Q: What does rev-vdW-DF2 give for the reaction TiCl4* → TiCl3* + Cl* on Al-terminated γ-TiAl(110) precovered with 19.0 Ti per nm² (1.37 nm² cell) (remark: the barrier may be too high, as the path starts above the reactants' lowest state; the surface itself rearranges; the layer rearranges into a lower form than its reference)?
A: The d(Ti–Cl) at the transition state for the bond being cleaved is 3.20 Å, the modulus of the imaginary harmonic frequency of the transition structure on a rigid slab is 47 cm⁻¹ and the ZPE difference between transition state and initial state is -0.01 eV.